Calculated properties

1. amorphous InGaZnO4 (a-InGaZnO4), O atom (bonded to 1 Ga and 3 Zn; 2.77 Å from the defect) at interstitial H (charge -1; as a hydroxyl; nearest metals Zn at 2.4 Å, Zn at 2.4 Å, Zn at 2.4 Å, Zn at 2.9 Å and Zn at 3.0 Å): HSE06 on r²SCAN geometries (remark: such values missed their lab check; a learned potential made the glass; metals trap two of the electrons, and in HSE06 such forms are almost never as stable as charge +1; includes a lasting rearrangement of the glass) ¹⁷O quadrupole coupling C_Q (eQV_zz/h) 3.19 MHz
2. amorphous 5:1:6 indium-gallium-zinc oxide, O atom (bonded to 2 In and 2 Zn; 3.07 Å from the defect) at an O vacancy holding one H (charge -1; as H on metal; the missing O was bonded to 2 In and 2 Zn; nearest metals In at 1.6 Å, In at 1.9 Å, In at 2.5 Å, Zn at 2.5 Å and Zn at 2.8 Å): LAK on r²SCAN geometries (remark: such values missed their lab check; a learned potential made the glass; it may ionize in a larger cell; metals trap two of the electrons, and in HSE06 such forms are almost never as stable as charge +1; includes a lasting rearrangement of the glass; the sign means little, as η is near 1) ¹⁷O quadrupole coupling C_Q (eQV_zz/h) 2.55 MHz
3. amorphous Ga-Zn oxide (Ga:Zn = 2:1), O atom (bonded to 2 Ga and 1 Zn; 3.95 Å from the defect) at interstitial H (charge +1; as a hydroxyl; nearest metals Zn at 2.2 Å, Zn at 2.4 Å, Zn at 2.5 Å, Ga at 2.7 Å and Zn at 2.9 Å): DFT (r2SCAN) (remark: such values missed their lab check; a learned potential made the glass) ¹⁷O quadrupole coupling C_Q (eQV_zz/h) 5.63 MHz, asymmetry ηQ of the quadrupole coupling tensor 0.67
4. amorphous In-Ga-Zn oxide (In:Ga:Zn = 3:1:2), O atom (bonded to 2 In and 2 Ga; 2.94 Å from the defect) at interstitial H (charge -1; as H on metal; nearest metals Zn at 1.8 Å, In at 1.9 Å, Zn at 2.5 Å, In at 2.7 Å and Ga at 3.3 Å): LAK on r²SCAN geometries (remark: such values missed their lab check; a learned potential made the glass; usually not the lowest form at this charge; includes a lasting rearrangement of the glass) ¹⁷O quadrupole coupling C_Q (eQV_zz/h) -2.22 MHz
5. amorphous In-Ga-Zn oxide (In:Ga:Zn = 1:1:2), O atom (bonded to 1 In, 1 Ga and 2 Zn at 1.95 to 2.48 Å), defect-free, quenched sample 6: DFT (r2SCAN) (remark: such values missed their lab check; a learned potential made the glass) ¹⁷O quadrupole coupling C_Q (eQV_zz/h) -4.05 MHz, asymmetry ηQ of the quadrupole coupling tensor 0.42
6. amorphous In-Ga-Zn oxide (In:Ga:Zn = 4:2:3), O atom (bonded to 1 In and 3 Zn; 3.00 Å from the defect) at interstitial H (charge -1; as H on metal; nearest metals In at 1.8 Å, Zn at 1.8 Å, Ga at 2.8 Å, In at 2.9 Å and Zn at 3.0 Å): DFT (r2SCAN) (remark: such values missed their lab check; a learned potential made the glass; usually not the lowest form at this charge) ¹⁷O quadrupole coupling C_Q (eQV_zz/h) -2.16 MHz, asymmetry ηQ of the quadrupole coupling tensor 0.82